Computed values

PBEsol on HSE06 geometries run on α-quartz SiO2 in P3221, Ge on Si's site next to Sn on Si's site, charge -1, spin 1/2, about C1 symmetry, nucleus: O with 1 Ge at 1.71 Å and 1 Sn at 2.08 Å, 2.08 Å from the atom with the most spin (remark: a lower, rearranged state exists; the sign means little, as η is near 1) finished: ¹⁷O CQ = 5.68 MHz
hybrid DFT (HSE06) run on baddeleyite-type hafnium(IV) oxide, (Y_Hf–Nb_Hf) defect complex, charge -1, spin 1/2, about C1 symmetry, nucleus: O with 3 Hf at 2.10 to 2.28 Å and 1 Nb at 2.22 Å, 2.22 Å from the atom with the most spin (remark: the sign means little, as η is near 1) finished: ¹⁷O CQ = 1.11 MHz, electric field gradient asymmetry parameter = 0.93
r²SCAN on HSE06 geometries run on zircon-type ZrSiO4, point defect Al_Si, charge +1, spin 1, about C2 symmetry, nucleus: O with 1 Si at 1.63 Å and 2 Zr at 2.13 to 2.32 Å, 2.79 Å from the atom with the most spin, mean of 2 alike (remark: a lower, rearranged state exists) finished: ¹⁷O CQ = 2.71 MHz, Voronoi spin population of the atom = 0.050 electrons
r²SCAN on HSE06 geometries run on monoclinic Ga2O3, substitutional technetium impurity at the gallium site, charge +3, spin 1/2, on the Ga site with 4 O at a mean 1.84 Å, about Cs symmetry, nucleus: O with 1 Tc at 1.73 Å and 2 Ga at 2.19 to 2.20 Å, 1.73 Å from the atom with the most spin finished: ¹⁷O CQ = 4.19 MHz, Voronoi spin population of the atom = 0.074 electrons
DD-PBE0 on HSE06 geometries run on theta-Al2O3 in C2/m, N on O's site next to a vacancy of Al, charge +1, spin 1/2, on the Al site with 4 O at a mean 1.77 Å and the O site with 3 Al at a mean 1.83 Å, about C1 symmetry, nucleus: O with 1 N at 1.20 Å and 2 Al at 2.00 to 2.07 Å, 1.2 Å from the atom with the most spin (remark: the sign means little, as η is near 1) finished: ¹⁷O CQ = -5.70 MHz
r²SCAN on HSE06 geometries run on m-zirconium(IV) oxide, (Si_Zr–Nb_Zr) defect complex, charge 0, spin 1/2, about C1 symmetry, nucleus: O with 1 Nb at 2.00 Å and 2 Zr at 2.11 to 2.19 Å, 2.0 Å from the atom with the most spin finished: ¹⁷O CQ = -1.48 MHz, Voronoi spin population of the atom = 0.032 electrons
r²SCAN on HSE06 geometries run on cubic yttrium sesquioxide, (Hf_Y–Ge_Y) defect complex, charge -1, spin 1/2, on the Y site with 6 O at a mean 2.28 Å and the Y site with 6 O at a mean 2.28 Å, about C1 symmetry, nucleus: O with 1 Hf at 2.05 Å and 2 Y at 2.26 to 2.27 Å, 3.18 Å from the atom with the most spin (remark: the sign means little, as η is near 1) finished: ¹⁷O CQ = 0.91 MHz
DD-PBE0 on HSE06 geometries run on wurtzite zinc monoxide in P63mc, point defect Rh_Zn, charge 0, spin 3/2, about C3v symmetry, nucleus: O with 4 Zn at 1.96 to 1.98 Å, 5.01 Å from the atom with the most spin, mean of 6 alike (remark: the sign means little, as η is near 1) finished: ¹⁷O CQ = 0.18 MHz